Computed values

When the ligand substitution reaction [Ir(H2O)6]³⁺ + C3H4N2 → [Ir(C3H4N2)(H2O)5]³⁺ + H2O in water (ligand, in any protonation state: pyrazole) is calculated with r²SCAN-D4/SMD//B3LYP-D4 with 12 explicit outer waters (remark: the same calculation in ωB97M-V/SMD missed its lab check; the method's mean absolute error on like measurements is 2.9 log units), the log K for binding at 25 °C is 10.8.
When the aqueous equilibrium [Ce(H2PO4)2(H2O)6]⁺ + H2PO4⁻ ⇌ [Ce(H2PO4)3(H2O)6] (ligand, in any protonation state: phosphate) is calculated with ωB97M-V/SMD//B3LYP-D4 with no outer waters (remark: this method missed its lab check; the method's mean absolute error on like measurements is 9.3 log units), the log K for binding at 25 °C is 3.9 and the ΔrG⦵(25 °C) is -22.5 kJ mol⁻¹.
When the binding of C2O4²⁻ to [Pd(C2O4)(H2O)2] in water to give [Pd(C2O4)2]²⁻ and 2 H2O (ligand, in any protonation state: oxalate) is calculated with ωB97M-V/C-PCM//B3LYP-D4 with no outer waters (remark: the same calculation in ωB97M-V/SMD missed its lab check), the log K for binding at 25 °C is 22.7.
When [Ce(H2O)8]^3+ + C7H5O2^- <=> [Ce(C7H5O2)(H2O)7]^2+ + H2O (aqueous) (ligand, in any protonation state: benzoate) is calculated with r²SCAN-D4/SMD//B3LYP-D4 with no outer waters (remark: the same calculation in ωB97M-V/SMD missed its lab check; the method's mean absolute error on like measurements is 10.1 log units; Ce's f orbital was held fixed, which can move it by several kJ/mol), the log K for binding at 25 °C is 7.7.
We ran PBE0-D3(BJ)/SMD//B3LYP-D4 with no outer waters on the aqueous equilibrium [Cu(H2O)4]⁺ + C6H18N4 ⇌ [Cu(C6H18N4)]⁺ + 4 H2O (ligand, in any protonation state: triethylenetetramine) (remark: the same calculation in ωB97M-V/SMD missed its lab check; the method's mean absolute error on like measurements is 10.0 log units) and found that its log K for binding at 25 °C is 24.4.
When the formation of [BaCl(H2O)7]⁺ from [Ba(H2O)9]²⁺ and Cl⁻ in aqueous solution with release of 2 H2O is calculated with LC-ωPBE-D3(BJ)/SMD//B3LYP-D4 with no outer waters (remark: the same calculation in ωB97M-V/SMD missed its lab check; the method's mean absolute error on like measurements is 10.4 log units), the log K for binding at 25 °C is 5.9.
We ran DLPNO-CCSD(T)/CBS//B3LYP-D4 plus ωB97M-V/SMD solvation with no outer waters on Au(C3H4N2)(H2O)+ + C3H4N2 = Au(C3H4N2)2+ + H2O (aqueous) (ligand, in any protonation state: imidazole) (remark: the same calculation in ωB97M-V/SMD missed its lab check; the method's mean absolute error on like measurements is 9.5 log units) and found that its log K for binding at 25 °C is 12.3.
We ran LC-ωPBE-D3(BJ)/SMD//B3LYP-D4 with no outer waters on the reaction [Cr(C2H8N2)(H2O)4]³⁺ + C2H8N2 ⇌ [Cr(C2H8N2)2(H2O)2]³⁺ + 2 H2O in aqueous solution (ligand, in any protonation state: ethylenediamine) (remark: the same calculation in ωB97M-V/SMD missed its lab check; the method's mean absolute error on like measurements is 10.4 log units) and found that its log K for binding at 25 °C is 18.9.